Calculated properties

Compound	Space group	System	Functional	Remark	¹¹⁹Sn isotropic hyperfine parameter [MHz]	A_dip(¹¹⁹Sn) (A∥ = A_iso + 2A_dip) [MHz]
rutile SnO2	P42/mnm	Pt on Sn's site, charge +1, spin 1/2, about D2h symmetry, nucleus: Sn with 6 O at 2.05 to 2.16 Å, 3.73 Å from the atom with the most spin, mean of 4 alike	PBEsol on HSE06 geometries	the isotropic part lacks core polarization	41.7	1.15